Mn_{Ga} in GaN (charge +2, spin 1, about C3v symmetry, nucleus: Ga with 4 N at 1.94 to 1.96 Å, 5.53 Å from the atom with the most spin, mean of 3 alike) was studied in PBEsol on HSE06 geometries, where its quadrupole coupling eQVzz/h of ⁶⁹Ga equals 5.64 MHz and its net spin on the atom (in its Voronoi cell) equals 0.001 electrons.